Q: What does hybrid DFT (HSE06) give for a single N-for-O substitution in a low-density model of amorphous InGaZnO4 at 5.24 g/cm³ (Fermi level at the conduction band minimum, against ½N2 and ½O2) (remark: a learned potential made the glass; not checked against measurements, and a related check on crystals missed)?
A: The σ(E_f) over sites, q = +1 is 0.38 eV and the σ(E_f) over sites, q = -1 is 0.33 eV.